non-crystalline In–Ga–Zn oxide with [In]:[Ga]:[Zn] = 5:1:3, O atom (bonded to 2 In, 1 Ga and 1 Zn at 1.95 to 2.32 Å), defect-free, quenched sample 1 / r2SCAN with semicore states (remark: such values missed their lab check; a learned potential made the glass) / quadrupole coupling C_Q of ¹⁷O 1.34 MHz
non-crystalline In–Ga–Zn oxide with [In]:[Ga]:[Zn] = 1:2:1, O atom (bonded to 2 In, 1 Ga and 1 Zn; 3.20 Å from the defect) at an O vacancy holding one H (charge -1; as H on metal; the missing O was bonded to 2 In and 1 Ga; nearest metals Ga at 1.6 Å, In at 1.9 Å, In at 2.3 Å, In at 3.2 Å and Zn at 3.3 Å) / HSE06 on r2SCAN geometries (remark: such values missed their lab check; a learned potential made the glass; metals trap two of the electrons, and in HSE06 such forms are almost never as stable as charge +1) / quadrupole coupling C_Q of ¹⁷O 3.55 MHz
a-InGaZnO4 at a low density of 5.53 g/cm³, O atom (bonded to 1 Ga and 2 Zn at 1.82 to 1.93 Å), defect-free, quenched sample 6 / HSE06 on r2SCAN geometries (remark: such values missed their lab check; a learned potential made the glass) / quadrupole coupling C_Q of ¹⁷O 4.77 MHz
am-In2O3, O atom (bonded to 4 In; 3.63 Å from the defect) at an O vacancy holding two H (charge +2; as one H on metal and a hydroxyl; the missing O was bonded to 4 In; nearest metals In at 2.1 Å, In at 2.5 Å, In at 2.8 Å, In at 2.9 Å and In at 3.5 Å) / HSE06 on r2SCAN geometries (remark: such values missed their lab check; a learned potential made the glass) / quadrupole coupling C_Q of ¹⁷O -1.87 MHz
non-crystalline In–Ga–Zn oxide with [In]:[Ga]:[Zn] = 1:3:6, O atom (bonded to 2 Ga and 1 Zn at 1.78 to 2.16 Å), defect-free, quenched sample 2 / HSE06 on r2SCAN geometries (remark: such values missed their lab check; a learned potential made the glass; the sign means little, as η is near 1) / quadrupole coupling C_Q of ¹⁷O 4.80 MHz
non-crystalline In-Zn oxide of metal composition In:Zn = 1:5, O atom (bonded to 4 Zn; 3.44 Å from the defect) at interstitial H (charge -1; as H on metal; nearest metals Zn at 1.7 Å, Zn at 1.9 Å, Zn at 2.3 Å, Zn at 2.6 Å and Zn at 3.1 Å) / DFT-r2SCAN (remark: such values missed their lab check; a learned potential made the glass; usually not the lowest form at this charge) / quadrupole coupling C_Q of ¹⁷O -2.02 MHz / field-gradient asymmetry η 0.10
non-crystalline In–Ga–Zn oxide with [In]:[Ga]:[Zn] = 4:2:3, O atom (bonded to 2 In, 1 Ga and 1 Zn; 3.61 Å from the defect) at interstitial H (charge +1; as a hydroxyl; nearest metals Zn at 2.4 Å, In at 2.4 Å, In at 2.7 Å, In at 2.8 Å and In at 3.0 Å) / LAK on r2SCAN geometries (remark: such values missed their lab check; a learned potential made the glass) / quadrupole coupling C_Q of ¹⁷O 2.39 MHz
non-crystalline In–Ga–Zn oxide with [In]:[Ga]:[Zn] = 3:2:1, O atom (bonded to 3 In and 1 Ga at 2.00 to 2.23 Å), defect-free, quenched sample 2 / HSE06 on r2SCAN geometries (remark: such values missed their lab check; a learned potential made the glass) / quadrupole coupling C_Q of ¹⁷O -2.53 MHz
non-crystalline Ga-Zn oxide of metal composition Ga:Zn = 2:1, O atom (bonded to 2 Ga and 2 Zn; 3.80 Å from the defect) at an O vacancy (charge 0; the missing O was bonded to 2 Ga and 2 Zn; nearest metals Ga at 1.4 Å, Ga at 1.6 Å, Zn at 2.1 Å, Zn at 2.6 Å and Ga at 3.4 Å) / DFT-r2SCAN (remark: such values missed their lab check; a learned potential made the glass; the sign means little, as η is near 1) / quadrupole coupling C_Q of ¹⁷O 2.25 MHz / field-gradient asymmetry η 0.91
non-crystalline In-Zn oxide of metal composition In:Zn = 1:1, O atom (bonded to 1 In and 3 Zn; 3.57 Å from the defect) at interstitial H (charge +1; as a hydroxyl; nearest metals Zn at 2.3 Å, Zn at 2.5 Å, In at 2.6 Å, Zn at 2.9 Å and In at 2.9 Å) / DFT-r2SCAN (remark: such values missed their lab check; a learned potential made the glass; the sign means little, as η is near 1) / quadrupole coupling C_Q of ¹⁷O -1.53 MHz / field-gradient asymmetry η 0.92
non-crystalline In-Ga oxide of metal composition In:Ga = 2:1, O atom (bonded to 3 In and 1 Ga; 2.56 Å from the defect) at an O vacancy (charge 0; the missing O was bonded to 4 In; nearest metals In at 1.9 Å, In at 2.1 Å, In at 2.2 Å, In at 2.6 Å and In at 3.6 Å) / HSE06 on r2SCAN geometries (remark: such values missed their lab check; a learned potential made the glass; it may ionize in a larger cell) / quadrupole coupling C_Q of ¹⁷O 2.35 MHz
non-crystalline In-Zn oxide of metal composition In:Zn = 1:3, O atom (bonded to 1 In and 3 Zn at 1.94 to 2.20 Å), defect-free, quenched sample 2 / LAK on r2SCAN geometries (remark: such values missed their lab check; a learned potential made the glass) / quadrupole coupling C_Q of ¹⁷O 1.53 MHz
amorphous In-Ga oxide (In:Ga = 3:1), O atom (bonded to 3 In and 1 Ga; to 2 In and 1 Ga without the defect; 3.46 Å from the defect) at interstitial H (charge -1; as H on metal; nearest metals In at 1.8 Å, In at 2.0 Å, Ga at 3.3 Å, Ga at 3.4 Å and Ga at 3.5 Å) / LAK on r2SCAN geometries (remark: such values missed their lab check; a learned potential made the glass; usually not the lowest form at this charge; includes a lasting rearrangement of the glass) / quadrupole coupling C_Q of ¹⁷O 2.17 MHz
non-crystalline In–Ga–Zn oxide with [In]:[Ga]:[Zn] = 1:3:2, O atom (bonded to 1 In, 1 Ga and 2 Zn; 2.96 Å from the defect) at an O vacancy holding one H (charge +1; as H on metal; the missing O was bonded to 1 Ga and 3 Zn; nearest metals Ga at 1.7 Å, Zn at 2.1 Å, Zn at 2.1 Å, Zn at 2.3 Å and Ga at 3.0 Å) / LAK on r2SCAN geometries (remark: such values missed their lab check; a learned potential made the glass) / quadrupole coupling C_Q of ¹⁷O -2.84 MHz
amorphous In-Ga oxide (In:Ga = 1:1), O atom (bonded to 2 In and 2 Ga at 1.94 to 2.28 Å), defect-free, quenched sample 3 / r2SCAN with semicore states (remark: such values missed their lab check; a learned potential made the glass; the sign means little, as η is near 1) / quadrupole coupling C_Q of ¹⁷O -1.07 MHz
amorphous In-Ga-Zn oxide (In:Ga:Zn = 2:1:1), O atom (bonded to 2 In and 2 Zn; 2.74 Å from the defect) at an O vacancy holding two H (charge +2; as one H on metal and a hydroxyl; the missing O was bonded to 2 In and 2 Zn; nearest metals Zn at 1.9 Å, In at 2.2 Å, In at 2.2 Å, Zn at 2.6 Å and Zn at 3.5 Å) / DFT-r2SCAN (remark: such values missed their lab check; a learned potential made the glass) / quadrupole coupling C_Q of ¹⁷O 2.09 MHz / field-gradient asymmetry η 0.74